Calculated properties

Q: What does r2SCAN give for an O atom (bonded to 2 Ga and 2 Zn; 2.60 Å from the defect) at an O vacancy with one H 2.2 Å away (charge -1; as H on metal; the missing O was bonded to 1 Ga and 3 Zn; the metals nearest to the vacant site are Zn at 1.5 Å, Zn at 1.9 Å, Zn at 2.1 Å, Ga at 2.3 Å and Ga at 3.4 Å) in amorphous Ga-Zn oxide (Ga:Zn = 1:1) (remark: not checked against measurements; a learned potential made the glass; the structure isn't a minimum in HSE06; metals trap two of the electrons; without the cell's charged background, about 0.2 eV higher per unit of positive charge; with the core hole its sign may differ)?
A: The initial-state O 1s core-level shift (CLS) from the mean O binding energy in the defect-free film is 0.24 eV and the initial-state O 1s core-level binding energy shift relative to the same atom in the defect-free structure is 0.60 eV.

Q: What does r2SCAN give for an O atom (bonded to 2 Ga and 1 Zn; 2.82 Å from the defect) at an O vacancy holding one H (charge +1; as H on metal; the missing O was bonded to 1 Ga and 3 Zn; nearest metals Ga at 1.8 Å, Zn at 2.0 Å, Zn at 2.3 Å, Zn at 3.1 Å and Ga at 3.4 Å) in a-GaZnO (Ga:Zn = 1:2) (remark: not checked against measurements; a learned potential made the glass; includes a lasting rearrangement of the glass; without the cell's charged background, about 0.2 eV higher per unit of positive charge; with the core hole its sign may differ)?
A: The initial-state O 1s core-level shift (CLS) from the mean O binding energy in the defect-free film is 0.66 eV and the initial-state O 1s core-level binding energy shift relative to the same atom in the defect-free structure is 0.40 eV.